MoNi4 in R-3m (on the lattice of MoPd4) was studied in MACE-MPA-0 (machine-learned potential), where its elastic modulus C$_{11}$ equals 37.32 GPa, its elastic modulus C$_{12}$ equals 9.24 GPa, its elastic modulus C$_{13}$ equals -39.66 GPa, its elastic modulus C$_{33}$ equals -41.71 GPa and its elastic modulus C$_{44}$ equals 14.76 GPa.

Within MACE-MPA-0 (machine-learned potential), Sn$_5$OTe$_4$ in R-3m is found to have an elastic modulus C$_{11}$ of -1.63 GPa, an elastic modulus C$_{12}$ of 95.48 GPa, an elastic modulus C$_{13}$ of 33.76 GPa, an elastic modulus C$_{33}$ of 64.34 GPa and an elastic modulus C$_{44}$ of 26.19 GPa.

Within PET-OMat-S (machine-learned potential), TiRuO$_3$ in R3c is found to have an elastic modulus C$_{11}$ of 170.7 GPa, an elastic modulus C$_{12}$ of 260.1 GPa, an elastic modulus C$_{13}$ of 218.8 GPa, an elastic modulus C$_{33}$ of 309.8 GPa and an elastic modulus C$_{44}$ of 112.9 GPa.

ZrSi$_5$C$_6$ in P-4m2 was studied in DFT-PBEsol (remark: doubtful: the cell is unstable against strain in DFT), where its elastic modulus C$_{11}$ equals 436.5 GPa, its elastic modulus C$_{12}$ equals 32.36 GPa, its elastic modulus C$_{13}$ equals 133.1 GPa, its elastic modulus C$_{33}$ equals 350.3 GPa and its elastic modulus C$_{44}$ equals -211.2 GPa.

Within PET-OMat-S (machine-learned potential), CdZn in Pm-3m (remark: doubtful: the cell is unstable against strain in DFT) is found to have an elastic modulus C$_{11}$ of 22.15 GPa, an elastic modulus C$_{12}$ of 53.96 GPa and an elastic modulus C$_{44}$ of -11.27 GPa.

Within optB88-vdW, TiCu3 in Pm-3m (remark: doubtful) is found to have an elastic modulus C$_{11}$ of 124.9 GPa.

Au3Bi in I4/mmm was studied in DFT-r2SCAN (remark: doubtful: the cell is unstable against strain in DFT), where its elastic modulus C$_{11}$ equals 107.2 GPa, its elastic modulus C$_{12}$ equals 119.3 GPa, its elastic modulus C$_{13}$ equals 100.2 GPa, its elastic modulus C$_{33}$ equals 126.3 GPa and its elastic modulus C$_{44}$ equals -15.27 GPa.

Within PET-OMat-S (machine-learned potential), W3Ni4 in I4/mmm is found to have an elastic modulus C$_{11}$ of 258.6 GPa, an elastic modulus C$_{12}$ of 274.9 GPa, an elastic modulus C$_{13}$ of 178.9 GPa, an elastic modulus C$_{33}$ of 418.4 GPa and an elastic modulus C$_{44}$ of 12.07 GPa.

Within PET-OMat-S (machine-learned potential), Ga$_3$Al$_4$BN$_8$ in P3m1 is found to have an elastic modulus C$_{11}$ of 250.5 GPa, an elastic modulus C$_{12}$ of 223.6 GPa, an elastic modulus C$_{13}$ of 87.09 GPa, an elastic modulus C$_{33}$ of 419.9 GPa and an elastic modulus C$_{44}$ of 92.99 GPa.

Fe$_3$Pt$_2$Pd$_3$ in P-4m2 was studied in SevenNet-l3i5 (machine-learned potential), where its elastic modulus C$_{11}$ equals 136.2 GPa, its elastic modulus C$_{12}$ equals 183.4 GPa, its elastic modulus C$_{13}$ equals 106.0 GPa, its elastic modulus C$_{33}$ equals 160.2 GPa and its elastic modulus C$_{44}$ equals 36.26 GPa.

Within DFT-PBEsol, Al9In3N2 in P-3m1 (remark: doubtful: the cell is unstable against strain in DFT) is found to have an elastic modulus C$_{11}$ of 91.33 GPa, an elastic modulus C$_{12}$ of 89.23 GPa, an elastic modulus C$_{13}$ of 63.29 GPa, an elastic modulus C$_{33}$ of 103.8 GPa and an elastic modulus C$_{44}$ of 26.29 GPa.

SrNiCl$_6$ in R-3 was studied in DFT-PBEsol, where its elastic modulus C$_{11}$ equals 42.08 GPa, its elastic modulus C$_{12}$ equals 23.54 GPa, its elastic modulus C$_{13}$ equals 22.94 GPa, its elastic modulus C$_{33}$ equals 49.68 GPa and its elastic modulus C$_{44}$ equals 10.86 GPa.